## AuSb in P6<sub>3</sub>/mmc, #194
LAK results
ΔE<sub>f</sub>: 0.08 eV per atom

## ReNb<sub>2</sub>ZrS<sub>8</sub> in P3m1, #156
DFT (LDA) results
remark: doubtful
volume per atom: 18.6 A^3/atom

## In3AsSb2 in P3m1
rVV10 results
computed band gap: 0.00 eV

## RuRh4Al5 in P4/mmm
r2SCAN+rVV10 results
electronic DOS in a window of about ±0.2 eV centered on the Fermi energy: 0.224 states/eV per atom